Computed values

[BLYP] Ga₃AsSb₂ [P3m1]: volume per atom = 30 Å3/atom
[rVV10] W₃TaGeSi₇ [P4mm]: calculated E_gap = 0.0 eV